In3Al2N4As in R3m, -1% biaxial strain in the (10-10) plane
functional: HSE06
theoretical energy band gap: 0.0 eV

Hg4CdSe3Te2 in Imm2, +1.6% (001) biaxial strain, out-of-plane dimension fixed
functional: B3PW91
theoretical energy band gap: 0.4 eV

SnAu in P6/mmm
functional: HSE06
remark: doubtful: it relaxed to a cell whose proportions differ from the given one's by over 8%
theoretical energy band gap: 0.0 eV
experiment: SnAu (B8_1, P63/mmc): band gap = 0 eV (a metal, no gap)

CaSiTeO6 in P-6c2, +4.5% uniaxial strain parallel to [0001]
functional: r2SCAN
theoretical energy band gap: 4.3 eV